Y₂Ru₃Si [No. 166] was studied in GGA-PBEsol, where its bulk elastic modulus equals 167 GPa.
LaMg₂Ni₉ [No. 166] was studied in r²SCAN, where its volume equals 13.4 Å³/atom.
Within r²SCAN, B20 FeGe is found to have a density of 8.10 g/cm3, a signed distance to the hull of all other phases (positive above) of 164 meV per atom, a crystal binding energy relative to isolated atoms of 4.16 eV/atom and a DOS at the Fermi level of 0.30 per eV per atom.
Cs₂CaP₂S₆ [No. 14] was studied in r2SCAN+rVV10, where its modulus of rigidity (G) equals 8 GPa and its E equals 21 GPa.
Li₂MgSiTe₃Se [No. 7] was studied in r²SCAN, where its formation energy per atom equals -0.85 eV/atom.
Within r2SCAN+rVV10, GdAg₁₄Cd₆InSn₆Te₁₄Se₁₄ [No. 5] is found to have a density of 5.99 g/cm3, a signed distance to the hull of all other phases (positive above) of 72 meV per atom and a crystal binding energy relative to isolated atoms of 3.08 eV/atom.
V₃Se₃S [No. 11] was studied in r²SCAN, where its volume equals 20.8 Å³/atom.
The (112) facet of Sc₅Zr₂Ta₃Os₁₀ [No. 139] was studied in r²SCAN, where its surface energy σ equals 3.10 J/m^2.
Within r²SCAN, KTa₄C₂N₄ [No. 11] is found to have a bulk elastic modulus of 108 GPa.
Ti3SnO [Cmcm] was studied in r²SCAN, where its magnetic moment per atom equals 0.00 μB/atom.
Cu₅TaO₆ [No. 12] was studied in r2SCAN+U+rVV10, where its formation energy per atom equals -1.36 eV/atom.
Within r²SCAN, YTa2O5N [Pnma] is found to have a magnetic moment per atom of 0.00 μB/atom.
Within r2SCAN+rVV10, LiCuSc₂Se₄ [No. 6] is found to have a magnetic moment per atom of 0.00 μB/atom.
Within r²SCAN, Zn4VS5 [P1] is found to have a density of 3.93 g/cm3, a signed distance to the hull of all other phases (positive above) of 130 meV per atom and a crystal binding energy relative to isolated atoms of 3.45 eV/atom.
Within r2SCAN+rVV10, YZrGe₂ [No. 31] is found to have a modulus of rigidity (G) of 58 GPa and an E of 147 GPa.
K₃GaWN₄ [No. 52] was studied in r²SCAN, where its mean specific surface energy of the Wulff polyhedron equals 0.56 J/m^2, its Wulff area ratio A_{hkl}/A_total for the dominant form equals 50 %, its equilibrium crystal shape (ECS) flatness equals 1.05, its equilibrium crystal shape (ECS) elongation equals 2.65, its sphericity of the Wulff shape equals 0.82 and its formation energy at a particle size of 5 nm equals -0.392 eV/atom.
Zr₂₅O₃₀SeS₁₉ [No. 5] was studied in HSE, where its magnetic moment per atom equals 0.00 μB/atom.
Within r²SCAN, Na₂TiMoO₆ [No. 5] is found to have a formation energy per atom of -2.46 eV/atom.
The (100) facet of AlTaMoO₆ [No. 65] was studied in r2SCAN+rVV10, where its surface energy σ equals 1.30 J/m^2.
La₂N₃ [No. 220] was studied in r²SCAN, where its formation energy per atom equals -1.12 eV/atom.
Within r²SCAN, HfZr₃Pd₂ [No. 42] (remark: the magnetic order is undecided) is found to have a magnetic moment per atom of 0.11 μB/atom.
InAlP2 [P-4m2] was studied in r²SCAN, where its magnetic moment per atom equals 0.00 μB/atom.
ScIr₂Al [No. 225] was studied in r²SCAN, where its magnetic moment per atom equals 0.00 μB/atom.
Within GGA-PBEsol, a neutral vacancy on the iridium sublattice (V_{Ir}) in Ir₁₃Al₁₂Si₁₆ [No. 221] (Ir-rich) is found to have an E_f of 0.48 eV.